r²SCAN+rVV10 predicts that Ge<sub>3</sub>Bi<sub>2</sub>S<sub>6</sub> (space group #160) (at 0.5 gigapascals) has an atomic volume of 22.5 Å^3/atom. HSE gives Au<sub>3</sub>NbS<sub>3</sub>Se (space group #160) a calculated E<sub>g</sub>^dir of 2.158 eV. M08-HX predicts that zinc(II) oxide (space group #156) ((0001)-plane biaxial strain: +3.6%) has a calculated VBM–CBM gap of 5.74 eV. In the lab, unstrained ZnO (hexagonal) shows a band gap of 3.2 eV (300 K, direct). HSE predicts that MgBeCd<sub>4</sub>S<sub>6</sub> (space group #8) has a mass per unit volume of 4.115 g/cm^3, an average nearest-neighbor distance ⟨d<sub>NN</sub>⟩ of 2.339 angstrom, a unit-cell edge length a of 6.947 angstrom, a lattice parameter b of 12.03 angstrom, a unit-cell edge length c of 6.524 angstrom and a lattice angle β of the conventional cell of 90.06 deg. r²SCAN predicts that In<sub>3</sub>Al<sub>2</sub>PSb<sub>4</sub> (space group #8) ([010], [001] shear strain component = +4.5%) has a strain energy of 4.852 meV/atom and a shear stress τ of 1.132 GPa. GGA-PBEsol gives Na<sub>5</sub>PO<sub>4</sub>Te (space group #129) a low-frequency dielectric constant of 6.9. DFT-LDA predicts that V4RhPt (space group F-43m) has a density of electronic states g(E) within roughly 0.2 eV on either side of the Fermi level of 0.943 states/eV per atom. HSE predicts that Sr2MoCdO6 (space group #225) (using the Sr2UCdO6 cell parameters) has an electron band mass of 1.85 m_0. MACE-MPA-0 (machine-learned potential) gives AuPd<sub>2</sub>InSn<sub>4</sub> (space group #164) a lowest optical-branch frequency at the BZ center (negative for an imaginary mode) of 36.19 cm⁻¹. WC predicts that Na<sub>3</sub>Ag<sub>3</sub>As<sub>2</sub> (space group #166) has a calculated E<sub>g</sub>^dir of 0.442 eV. r²SCAN-L gives Y<sub>2</sub>NiZn<sub>3</sub> (space group #25) a density of electronic states g(E) within roughly 0.2 eV on either side of the Fermi level of 0.788 states/eV per atom. MACE-MPA-0 (machine-learned potential) gives VRuNiPt (space group #47) an atomic volume of 13.3 Å^3/atom. SevenNet-l3i5 (machine-learned potential) predicts that PbSnTe2 (space group P4/mmm) has an atomic volume of 34.2 Å^3/atom. HSE gives Pt<sub>4</sub>Cu<sub>5</sub>Al<sub>3</sub> (space group #156) a ΔH<sub>f</sub> of -0.57 eV/atom. GGA-PBEsol gives rock-salt hafnium mononitride (space group #225) a density of electronic states g(E) within roughly 0.2 eV on either side of the Fermi level of 0.299 states/eV per atom and an avg. Fermi velocity v<sub>F</sub> of 11.04 10⁵ m/s. GGA-PBEsol predicts that CaPt2ZnSi (space group P4/nmm) has a lowest optical-branch frequency at the BZ center (negative for an imaginary mode) of 56.60 cm⁻¹.